First-principles data

amorphous InGaZnO4, O atom (bonded to 1 In, 1 Ga and 2 Zn; 3.62 Å from the defect) at interstitial H (charge -1; as H on metal; nearest metals In at 1.9 Å, In at 1.9 Å, Ga at 2.8 Å, Ga at 2.8 Å and Zn at 3.2 Å); r2SCAN (remark: such values missed their lab check; a learned potential made the glass; usually not the lowest form at this charge; includes a lasting rearrangement of the glass; the sign means little, as η is near 1); C_Q(¹⁷O) -1.71 MHz; quadrupolar asymmetry parameter η$_{Q}$ 0.96